Calculated properties

LaCuO2 [P6_3/mmc] by r²SCAN => CBM effective mass 0.86 m_0
Li2Ba2ZrS5 [C2/m] by LDA => CBM effective mass 0.50 m_0
ordered TiPtSn0.5Si0.5 [R3m] by r²SCAN => CBM effective mass 0.65 m_0
MgPb2Se3 [P-3m1] by PBEsol (remark: doubtful: the gap is so narrow that the bands may be inverted) => CBM effective mass 0.22 m_0
C2INO [P-1] by rVV10 => CBM effective mass 3.81 m_0
BaSrHf3O8 [Cm] by r2SCAN+D3(BJ) (remark: doubtful) => CBM effective mass 0.78 m_0
CsCl3 [R-3m] by r²SCAN => CBM effective mass 2.38 m_0
ordered InP0.8As0.2 [R3m] by TASK => CBM effective mass 0.09 m_0
Sn3PbO8 [Pm] by LDA => CBM effective mass 0.15 m_0
BaSr2SiO5 [Fmmm] by SG4 => CBM effective mass 0.41 m_0
CsRbLi4Br6 [C2/m] by PBEsol => CBM effective mass 0.35 m_0
BaSrMgAs2 [Cmc2_1] by PBEsol => CBM effective mass 0.32 m_0
ordered Hg0.5Mg0.5S0.75Se0.25 [Pmm2] by r²SCAN => CBM effective mass 0.16 m_0
SrSc2S4 [I422] by r²SCAN => CBM effective mass 0.86 m_0
CsLiHgSe2 [I-4m2] by PBEsol+D3(BJ) => CBM effective mass 0.14 m_0
FrAu3S2 [P-3m1] by r2SCAN+SOC => CBM effective mass 0.36 m_0
TaAlSeCl4 [C2] by r²SCAN => CBM effective mass 2.28 m_0
ordered ZnS0.25Se0.5Te0.25 [Pmm2] by LDA => CBM effective mass 0.09 m_0
ordered LuI0.5Cl0.5Br2 [P1] by r2SCAN+D3(BJ) (remark: doubtful) => CBM effective mass 0.93 m_0
Ca2Zn3S4Se [I-4m2] by PBEsol => CBM effective mass 0.25 m_0
ordered In0.2Al0.8P0.6As0.4 [R3m] by MGGAC => CBM effective mass 0.35 m_0
Ca3SnS4 [P4/mmm] by mBJ => CBM effective mass 0.19 m_0
SrGeF6 [Fm-3m] by PBEsol => CBM effective mass 0.66 m_0
Ca2SnGeCl8 [P-1] by r2SCAN+rVV10 => CBM effective mass 0.73 m_0
Sr5Sb2OTe [P4/mmm] by LDA => CBM effective mass 0.19 m_0
CaPtWO6 [P312] by mBJ => CBM effective mass 3.90 m_0
Li2SrSe2 [P-3m1] by WC (remark: doubtful) => CBM effective mass 0.63 m_0
Mg6ZrO8 [Fm-3m] by r²SCAN => CBM effective mass 0.38 m_0
HfSe2Br2 [C2/m] by LDA => CBM effective mass 0.50 m_0
Bi2S2Se [Immm] by PBEsol+D3(BJ) => CBM effective mass 0.16 m_0
Pb4CdTe5 [R-3m] by LDA (remark: doubtful: the gap is so narrow that the bands may be inverted) => CBM effective mass 0.11 m_0
ordered In0.2Ga0.8As0.4Sb0.6 [Imm2] by HISS => CBM effective mass 0.06 m_0